* SiS in Cmc21, at 600 K: r2SCAN+rVV10 frequency at 50% cumulative lattice thermal conductivity for 100 nm grains 133 cm^-1, frequency at 90% cumulative lattice thermal conductivity for 100 nm grains 295 cm^-1
* GaAl2P3 in Cc, at 600 K: r2SCAN meta-GGA frequency at 50% cumulative lattice thermal conductivity for 100 nm grains 93 cm^-1, frequency at 90% cumulative lattice thermal conductivity for 100 nm grains 210 cm^-1
* Ba3Sc2H2O5 in I4/mmm, at 600 K: r2SCAN meta-GGA frequency at 50% cumulative lattice thermal conductivity for 100 nm grains 62 cm^-1, frequency at 90% cumulative lattice thermal conductivity for 100 nm grains 331 cm^-1
* Sc2Se3 in C2/c, at T = 600 K: r2SCAN meta-GGA frequency at 50% cumulative lattice thermal conductivity for 100 nm grains 57 cm^-1, frequency at 90% cumulative lattice thermal conductivity for 100 nm grains 156 cm^-1
* Mo2O5 in Pmmn, at 600 K: r2SCAN+U+rVV10 frequency at 50% cumulative lattice thermal conductivity for 100 nm grains 107 cm^-1, frequency at 90% cumulative lattice thermal conductivity for 100 nm grains 660 cm^-1
* Ca2NiTeO6 in P2_1/c, at T = 300 K: r2SCAN+U frequency at 50% cumulative lattice thermal conductivity for 100 nm grains 91 cm^-1, frequency at 90% cumulative lattice thermal conductivity for 100 nm grains 210 cm^-1
* CrVAsO6 in P42nm, at 600 K: r2SCAN+U frequency at 50% cumulative lattice thermal conductivity for 100 nm grains 135 cm^-1, frequency at 90% cumulative lattice thermal conductivity for 100 nm grains 335 cm^-1
* Sr2LaTaN4 in Pmn2_1, at T = 600 K: r2SCAN meta-GGA frequency at 50% cumulative lattice thermal conductivity for 100 nm grains 59 cm^-1, frequency at 90% cumulative lattice thermal conductivity for 100 nm grains 142 cm^-1
* SiNF in Pmn2_1, at T = 600 K: r2SCAN+rVV10 frequency at 50% cumulative lattice thermal conductivity for 100 nm grains 365 cm^-1, frequency at 90% cumulative lattice thermal conductivity for 100 nm grains 642 cm^-1
* alpha-B6O, at T = 600 K: r2SCAN meta-GGA frequency at 50% cumulative lattice thermal conductivity for 100 nm grains 276 cm^-1, frequency at 90% cumulative lattice thermal conductivity for 100 nm grains 611 cm^-1
* Nd3Si2S8I in C2/c, at T = 300 K: r2SCAN meta-GGA frequency at 50% cumulative lattice thermal conductivity for 100 nm grains 39 cm^-1, frequency at 90% cumulative lattice thermal conductivity for 100 nm grains 159 cm^-1
* Ba3Sc2O5Te in P4/mmm, at 600 K: r2SCAN meta-GGA frequency at 50% cumulative lattice thermal conductivity for 100 nm grains 82 cm^-1, frequency at 90% cumulative lattice thermal conductivity for 100 nm grains 338 cm^-1
* TmOI in P4/nmm, at T = 600 K: r2SCAN+rVV10 frequency at 50% cumulative lattice thermal conductivity for 100 nm grains 73 cm^-1, frequency at 90% cumulative lattice thermal conductivity for 100 nm grains 446 cm^-1
* CuMg2V2O8 in P21/c, at 300 K: r2SCAN meta-GGA frequency at 50% cumulative lattice thermal conductivity for 100 nm grains 87 cm^-1, frequency at 90% cumulative lattice thermal conductivity for 100 nm grains 265 cm^-1
* ThNCl in P4/nmm, at T = 600 K: r2SCAN meta-GGA frequency at 50% cumulative lattice thermal conductivity for 100 nm grains 125 cm^-1, frequency at 90% cumulative lattice thermal conductivity for 100 nm grains 467 cm^-1
* MnInAlSe4 in I-4, at T = 600 K: r2SCAN+rVV10 frequency at 50% cumulative lattice thermal conductivity for 100 nm grains 39 cm^-1, frequency at 90% cumulative lattice thermal conductivity for 100 nm grains 80 cm^-1
* Sr3Ga3Ge2SbO14 in P321, at 600 K: r2SCAN meta-GGA frequency at 50% cumulative lattice thermal conductivity for 100 nm grains 67 cm^-1, frequency at 90% cumulative lattice thermal conductivity for 100 nm grains 328 cm^-1
* Cu2InGaSe4 in I-42m, at T = 300 K: r2SCAN meta-GGA frequency at 50% cumulative lattice thermal conductivity for 100 nm grains 43 cm^-1, frequency at 90% cumulative lattice thermal conductivity for 100 nm grains 98 cm^-1
* Ag2MgSiS4 in I-4, at T = 300 K: r2SCAN meta-GGA frequency at 50% cumulative lattice thermal conductivity for 100 nm grains 41 cm^-1, frequency at 90% cumulative lattice thermal conductivity for 100 nm grains 238 cm^-1
* Ba2SiO2S2 in P21/m, at 300 K: r2SCAN meta-GGA frequency at 50% cumulative lattice thermal conductivity for 100 nm grains 48 cm^-1, frequency at 90% cumulative lattice thermal conductivity for 100 nm grains 175 cm^-1
* La2Se3 in P2_1/m, at T = 300 K: r2SCAN+rVV10 frequency at 50% cumulative lattice thermal conductivity for 100 nm grains 58 cm^-1, frequency at 90% cumulative lattice thermal conductivity for 100 nm grains 140 cm^-1
* PdPtF6 in P2_1/c, at T = 300 K: r2SCAN meta-GGA frequency at 50% cumulative lattice thermal conductivity for 100 nm grains 56 cm^-1, frequency at 90% cumulative lattice thermal conductivity for 100 nm grains 113 cm^-1
* MoFeGe in F-43m, at T = 600 K: r2SCAN meta-GGA frequency at 50% cumulative lattice thermal conductivity for 100 nm grains 152 cm^-1, frequency at 90% cumulative lattice thermal conductivity for 100 nm grains 233 cm^-1
* Ba2CrSbO6 in Fm-3m, at T = 300 K: r2SCAN+U frequency at 50% cumulative lattice thermal conductivity for 100 nm grains 96 cm^-1, frequency at 90% cumulative lattice thermal conductivity for 100 nm grains 267 cm^-1